First-principles data

With r2SCAN+rVV10, we obtain for La2SI (space group R-3m) a density of 6.13 g/cm³, a cohesive energy of 5.10 eV/atom and a states at Fermi level of 0.81 per eV per atom.

Calculations on NH4GeF3 (space group R3m) with r2SCAN meta-GGA yield a density of 1.64 g/cm³ and a cohesive energy of 3.67 eV/atom.

With r2SCAN+rVV10, we obtain for SrPd2Bi2 (space group P4/nmm) a density of 9.48 g/cm³, an energy above competing phases of 6 meV/atom, a cohesive energy of 3.82 eV/atom and a states at Fermi level of 0.45 per eV per atom.

Calculations on SbOBr (antimony oxybromide) (space group C2/m) with r2SCAN+D4 yield a density of 4.91 g/cm³ and an energy above competing phases of 15 meV/atom.